Formula & Symmetry & System & Functional & Remark & Result & measured \\
\hline
BaTa2As2O11 & R-3m & - & SevenNet-l3i5 (machine-learned potential) & without LO-TO splitting & highest zone-center phonon 1004 cm⁻¹ & - \\
cinnabar (HgS) & P3221 & at 2 GPa & optPBE-vdW & - & electron effective mass 0.72 electron masses & HgS (sphalerite, F-43m) at ambient pressure: electron mass 0.045 m_e \\
SnZnSSe & P3m1 & biaxial ε_∥ = +3%, (0001) plane & LAK & - & hole mass (harmonic mean over directions) 0.436 m_e & - \\
AuPdCo6In4 & P3m1 & - & GGA-PBEsol & - & formation energy 0.15 eV per atom & - \\
In4AlAsSb4 & R3m & biaxial ε_∥ = -0.5%, (0001) plane & PET-OMat-S (machine-learned potential) & - & energy relative to the unstrained cell 0.442 meV/atom; mean in-plane stress, positive in tension -0.432 GPa & - \\
NaLiSe & Cmme & - & MACE-MPA-0 (machine-learned potential) & - & lowest optical phonon at the zone centre (negative if imaginary) -119.0 cm⁻¹ & - \\
Li3SO4F & P-43m & - & SevenNet-l3i5 (machine-learned potential) & - & formation energy -2.05 eV per atom & - \\
Ba3SnO5 & P-43m & - & r²SCAN & - & electron effective mass 0.45 electron masses & - \\
MnCo2Al & P4/mmm & - & PBEsol+SOC & doubtful: the average over energy may be far from the value at the Fermi level itself, and can even change the other way & density of states within about 0.4 eV of the Fermi level 0.650 states/eV per atom & - \\
CrRh4NiGa2 & P4/mmm & - & GGA-PBEsol & - & formation energy -0.36 eV per atom & - \\
C4H7BrINS2 & Cc & external pressure of 6 GPa & r2SCAN+D3(BJ) & - & longest distance from H to its first shell of neighbours 1.094 Å; change in volume -19.81 % & - \\
MnAg3 & Pm-3m & - & SevenNet-l3i5 (machine-learned potential) & not the ground state & lowest optical phonon at the zone centre (negative if imaginary) 89.38 cm⁻¹ & - \\
Ba7Sc3N2 & I4/mmm & - & PET-MAD-S 1.6 (machine-learned potential) & - & shear modulus (Hill average) 5.71 GPa; Young's modulus (Hill average) 15.69 GPa; elastic constant C11 26.60 GPa; elastic constant C12 24.21 GPa; elastic constant C13 13.69 GPa; elastic constant C33 31.36 GPa & - \\
Mg4WTe3O16 & C2 & biaxial ε_∥ = -1%, (001) plane & r²SCAN & - & electron effective mass 0.59 electron masses & - \\
Ba2CaWO6 & C2/m & - & optB88-vdW & - & formation energy -3.27 eV per atom & - \\
Zr3In2S6 & C2/m & biaxial ε_∥ = -1.5%, (010) plane & PET-OMAD-S (machine-learned potential) & - & volume 22.1 Å³ per atom & - \\
Mo3Pt2Cu3 & R32 & - & SCAN & - & density of states within about 0.2 eV of the Fermi level 0.514 states/eV per atom & - \\
Mg3V2S8 & R-3m & - & optB86b-vdW & - & calculated smallest direct gap 0.824 eV & - \\
RbBaCl3 & R-3 & on the lattice of RbPbCl3 & GGA-PBEsol & - & hole mass (harmonic mean over directions) 3.470 m_e & - \\
CdGeTeO6 & P-31m & - & MS0 & - & density of states within about 0.4 eV of the Fermi level 0.579 states/eV per atom & - \\
C14H4S12 & P21 & under uniaxial strain of -2.4% in the [100] direction & HSE06+D3 & - & lattice constant a 6.329 Å; lattice constant b 18.25 Å; lattice constant c 9.044 Å; density 1.869 g/cm³; mean distance to the nearest neighbour 1.432 Å; shortest distance from S to its first shell of neighbours 1.731 Å & - \\
Hf5RhRu4 & P4/mmm & - & r2SCAN-L & doubtful: it includes the strain energy of another functional's geometry & formation energy -0.83 eV per atom & - \\
Pt4Cd2InGa & P4/mmm & - & PET-MAD-S 1.6 (machine-learned potential) & - & lowest optical phonon at the zone centre (negative if imaginary) 20.66 cm⁻¹ & - \\
C6N6Se3 & P21/m & - & LDA & doubtful & electron effective mass 1.69 electron masses & - \\